First-principles data

With DFT-r2SCAN, we obtain for titanium-doped α-Ga$_2$O$_3$, R-3c, with Ti substituting for 1.56% of the Ga atoms (6.5×10²⁰ /cm³) (periodic array of neutral dopants, at the undoped r2SCAN lattice, site symmetry 1, no spin-orbit coupling) (remark: not checked against measurements; another form is close in energy, and other methods may prefer it; dopant states pin the Fermi level, so the carrier count is an estimate) a mean energy of the second-lowest majority-spin Ti d level in the conduction band (above the valence band edge) of 4.76 eV, a bottom of the second-lowest majority-spin Ti d level in the conduction band (above the valence band edge) of 4.69 eV, a top of the second-lowest majority-spin Ti d level in the conduction band (above the valence band edge) of 4.91 eV, a filling of the second-lowest majority-spin Ti d level in the conduction band of 0.0 % and a share on Ti of the second-lowest majority-spin Ti d level in the conduction band of 81 %.